DFT results

- Pb3Si4C3Ge4 in R3m: DFT-r2SCAN near-Fermi-level density of states (DOS, window half-width ≈ 0.4 eV) 0.257 states/eV per atom
- TiMo2SnS8 in #12, -0.8% biaxial strain in the (001) plane: DFT-r2SCAN near-Fermi-level density of states (DOS, window half-width ≈ 0.4 eV) 0.470 states/eV per atom, elastic strain energy 1.221 meV/atom, average in-plane stress (tensile positive) -1.013 GPa
- RuRhAl2 in #6: DFT-PBE near-Fermi-level density of states (DOS, window half-width ≈ 0.4 eV) 0.355 states/eV per atom, total-energy difference E − E_P2/m -2.95 meV/atom
- tetragonal Mo5Si3 in I4/mcm, +1.5% biaxial strain in the (110) plane: DFT-PBEsol near-Fermi-level density of states (DOS, window half-width ≈ 0.4 eV) 0.652 states/eV per atom, elastic strain energy 8.996 meV/atom, average in-plane stress (tensile positive) 6.790 GPa